Calculated properties

## Al2InGaP4 [Pm]
GFN1-xTB (tight binding) results
K0: 71 GPa

## Sr4HfZr3O12 [P4/m]
r²SCAN results
remark: doubtful: it includes the strain energy of another functional's geometry
mixing energy relative to SrHfO3 and SrZrO3 in the I4/mcm structure: 0.319 meV per atom